AgVF<sub>6</sub> (space group C2/m) / r2SCAN / average atomic basin volume of silver from Bader analysis 19.1 Å³ / average atomic basin volume of vanadium from Bader analysis 5.8 Å³ / average atomic basin volume of fluorine from Bader analysis 14.8 Å³
LaMgNiFeO6 (space group Pc) / r2SCAN+U / average atomic basin volume of lanthanum from Bader analysis 16.4 Å³ / average atomic basin volume of magnesium from Bader analysis 5.2 Å³ / average atomic basin volume of nickel from Bader analysis 7.9 Å³ / average atomic basin volume of iron from Bader analysis 6.5 Å³ / average atomic basin volume of oxygen from Bader analysis 11.8 Å³
Sc<sub>6</sub>FeS<sub>2</sub> (space group P-62m) / r2SCAN / average atomic basin volume of scandium from Bader analysis 13.7 Å³ / average atomic basin volume of iron from Bader analysis 33.4 Å³ / average atomic basin volume of sulfur from Bader analysis 26.2 Å³
HfZr<sub>2</sub>Ir (space group I-42m) / r2SCAN / average atomic basin volume of hafnium from Bader analysis 18.2 Å³ / average atomic basin volume of zirconium from Bader analysis 17.5 Å³ / average atomic basin volume of iridium from Bader analysis 29.2 Å³
Co<sub>2</sub>CrTe<sub>6</sub> (space group R3) / r2SCAN / average atomic basin volume of cobalt from Bader analysis 12.1 Å³ / average atomic basin volume of chromium from Bader analysis 12.2 Å³ / average atomic basin volume of tellurium from Bader analysis 28.9 Å³
Ti<sub>2</sub>Ni<sub>2</sub>SnSb (space group R3m) / r2SCAN / average atomic basin volume of titanium from Bader analysis 11.2 Å³ / average atomic basin volume of nickel from Bader analysis 16.1 Å³ / average atomic basin volume of tin from Bader analysis 23.3 Å³ / average atomic basin volume of antimony from Bader analysis 25.0 Å³
ScRhP (space group Pnma) / r2SCAN / average atomic basin volume of scandium from Bader analysis 10.2 Å³ / average atomic basin volume of rhodium from Bader analysis 17.7 Å³ / average atomic basin volume of phosphorus from Bader analysis 17.3 Å³
VRh<sub>4</sub>Zn<sub>2</sub>Ga (space group P4/mmm) / r2SCAN / average atomic basin volume of vanadium from Bader analysis 9.2 Å³ / average atomic basin volume of rhodium from Bader analysis 16.4 Å³ / average atomic basin volume of zinc from Bader analysis 10.4 Å³ / average atomic basin volume of gallium from Bader analysis 10.9 Å³
Y4ZnAl3 (space group P4/mmm) / r2SCAN / average atomic basin volume of yttrium from Bader analysis 17.7 Å³ / average atomic basin volume of zinc from Bader analysis 26.4 Å³ / average atomic basin volume of aluminum from Bader analysis 29.6 Å³
Pd<sub>2</sub>In (space group Pnma) / r2SCAN / average atomic basin volume of palladium from Bader analysis 17.2 Å³ / average atomic basin volume of indium from Bader analysis 15.1 Å³
Y<sub>2</sub>HfIr<sub>4</sub>Ge<sub>3</sub> (space group P-4m2) / r2SCAN / average atomic basin volume of yttrium from Bader analysis 15.1 Å³ / average atomic basin volume of hafnium from Bader analysis 13.8 Å³ / average atomic basin volume of iridium from Bader analysis 23.4 Å³ / average atomic basin volume of germanium from Bader analysis 15.5 Å³
Cs<sub>2</sub>MgHg<sub>2</sub>Te<sub>4</sub> (space group C2/m) / r2SCAN+rVV10 / average atomic basin volume of cesium from Bader analysis 38.9 Å³ / average atomic basin volume of magnesium from Bader analysis 7.7 Å³ / average atomic basin volume of mercury from Bader analysis 26.5 Å³ / average atomic basin volume of tellurium from Bader analysis 46.0 Å³
NpOI (space group P4/nmm) / r2SCAN+rVV10 / average atomic basin volume of neptunium from Bader analysis 19.9 Å³ / average atomic basin volume of oxygen from Bader analysis 11.9 Å³ / average atomic basin volume of iodine from Bader analysis 42.4 Å³
La2Cu4AlGe3 (space group P-4m2) / r2SCAN / average atomic basin volume of lanthanum from Bader analysis 21.4 Å³ / average atomic basin volume of copper from Bader analysis 16.4 Å³ / average atomic basin volume of aluminum from Bader analysis 11.7 Å³ / average atomic basin volume of germanium from Bader analysis 20.2 Å³
YbAg3P2S8 (space group C2/c) / r2SCAN / average atomic basin volume of silver from Bader analysis 20.1 Å³ / average atomic basin volume of ytterbium from Bader analysis 15.0 Å³ / average atomic basin volume of phosphorus from Bader analysis 10.1 Å³ / average atomic basin volume of sulfur from Bader analysis 26.8 Å³
CsK<sub>2</sub>MgBr<sub>5</sub> (space group Immm) / r2SCAN+rVV10 / average atomic basin volume of cesium from Bader analysis 39.5 Å³ / average atomic basin volume of potassium from Bader analysis 21.9 Å³ / average atomic basin volume of magnesium from Bader analysis 5.8 Å³ / average atomic basin volume of bromine from Bader analysis 41.2 Å³
Sc<sub>4</sub>FeGe<sub>8</sub> (space group Pmm2) / r2SCAN / average atomic basin volume of scandium from Bader analysis 11.5 Å³ / average atomic basin volume of iron from Bader analysis 13.9 Å³ / average atomic basin volume of germanium from Bader analysis 21.6 Å³
Sc4Zn2Al5 (space group P2/m) / r2SCAN / average atomic basin volume of scandium from Bader analysis 12.2 Å³ / average atomic basin volume of zinc from Bader analysis 21.4 Å³ / average atomic basin volume of aluminum from Bader analysis 22.2 Å³
Ti2FeNiPt2Al2 (space group P-4m2) / r2SCAN / average atomic basin volume of titanium from Bader analysis 9.2 Å³ / average atomic basin volume of iron from Bader analysis 14.7 Å³ / average atomic basin volume of nickel from Bader analysis 14.9 Å³ / average atomic basin volume of platinum from Bader analysis 25.3 Å³ / average atomic basin volume of aluminum from Bader analysis 6.4 Å³
BaY2Zn6 (space group P6/mmm) / r2SCAN / average atomic basin volume of barium from Bader analysis 25.0 Å³ / average atomic basin volume of yttrium from Bader analysis 17.5 Å³ / average atomic basin volume of zinc from Bader analysis 22.9 Å³
LiNi<sub>2</sub>TeO<sub>6</sub> (space group R3) / r2SCAN+U / average atomic basin volume of lithium from Bader analysis 3.1 Å³ / average atomic basin volume of nickel from Bader analysis 8.3 Å³ / average atomic basin volume of tellurium from Bader analysis 8.6 Å³ / average atomic basin volume of oxygen from Bader analysis 12.3 Å³
RbNiRhF6 (space group P312) / r2SCAN+U / average atomic basin volume of rubidium from Bader analysis 26.6 Å³ / average atomic basin volume of nickel from Bader analysis 9.0 Å³ / average atomic basin volume of rhodium from Bader analysis 12.1 Å³ / average atomic basin volume of fluorine from Bader analysis 14.8 Å³
FePd<sub>3</sub>Pt<sub>2</sub> (space group P2<sub>1</sub>/m) / r2SCAN / average atomic basin volume of iron from Bader analysis 10.2 Å³ / average atomic basin volume of palladium from Bader analysis 14.8 Å³ / average atomic basin volume of platinum from Bader analysis 16.8 Å³
Fe<sub>2</sub>NbIn (space group P4/mmm) / r2SCAN / average atomic basin volume of niobium from Bader analysis 15.6 Å³ / average atomic basin volume of iron from Bader analysis 14.1 Å³ / average atomic basin volume of indium from Bader analysis 17.6 Å³
Li<sub>4</sub>ScUO<sub>6</sub> (space group C2) / r2SCAN+U / average atomic basin volume of lithium from Bader analysis 3.3 Å³ / average atomic basin volume of scandium from Bader analysis 8.2 Å³ / average atomic basin volume of uranium from Bader analysis 15.0 Å³ / average atomic basin volume of oxygen from Bader analysis 15.3 Å³
Ba<sub>3</sub>Np<sub>2</sub>VO<sub>9</sub> (space group Cc) / r2SCAN+U / average atomic basin volume of barium from Bader analysis 23.0 Å³ / average atomic basin volume of neptunium from Bader analysis 15.1 Å³ / average atomic basin volume of vanadium from Bader analysis 8.2 Å³ / average atomic basin volume of oxygen from Bader analysis 13.8 Å³
Al<sub>2</sub>RhC<sub>4</sub>O<sub>4</sub>Cl<sub>7</sub> (space group P-1) / r2SCAN+rVV10 / average atomic basin volume of aluminum from Bader analysis 4.5 Å³ / average atomic basin volume of rhodium from Bader analysis 19.1 Å³ / average atomic basin volume of carbon from Bader analysis 9.5 Å³ / average atomic basin volume of oxygen from Bader analysis 19.5 Å³ / average atomic basin volume of chlorine from Bader analysis 34.2 Å³
Ba<sub>10</sub>Sb<sub>4</sub>O<sub>3</sub> (space group I4/mmm) / r2SCAN+rVV10 / average atomic basin volume of barium from Bader analysis 28.8 Å³ / average atomic basin volume of antimony from Bader analysis 56.3 Å³ / average atomic basin volume of oxygen from Bader analysis 15.9 Å³
CrPt<sub>5</sub> (space group P-62m) / r2SCAN / average atomic basin volume of chromium from Bader analysis 9.7 Å³ / average atomic basin volume of platinum from Bader analysis 16.2 Å³
Ta<sub>6</sub>O<sub>13</sub> (space group C2/m) / r2SCAN / average atomic basin volume of tantalum from Bader analysis 10.1 Å³ / average atomic basin volume of oxygen from Bader analysis 14.4 Å³
Ba<sub>7</sub>SbS<sub>5</sub> (space group Cmcm) / r2SCAN+rVV10 / average atomic basin volume of barium from Bader analysis 30.2 Å³ / average atomic basin volume of antimony from Bader analysis 59.3 Å³ / average atomic basin volume of sulfur from Bader analysis 37.6 Å³
La<sub>6</sub>As<sub>5</sub>Se (space group C2/m) / r2SCAN+rVV10 / average atomic basin volume of lanthanum from Bader analysis 23.0 Å³ / average atomic basin volume of arsenic from Bader analysis 35.6 Å³ / average atomic basin volume of selenium from Bader analysis 34.1 Å³